Calculated properties

DFT (LDA) run on YScGa2N4 [#10] finished: shear modulus (Hill average) = 82.92 GPa, Young's modulus (Hill average) = 220.5 GPa, Poisson's ratio (Hill average) = 0.329, longitudinal speed of sound in a polycrystal = 7.179 km/s, transverse speed of sound in a polycrystal = 3.621 km/s, elastic Debye temperature = 546.7 K
DFT (LDA) run on ferroelectric SnPS3, Sn-site Al (Al(Sn)) (9-fold site), 25% Al substitution finished: net spin moment of the cell = 1 μB, largest spin moment on one atom = 0.393 μB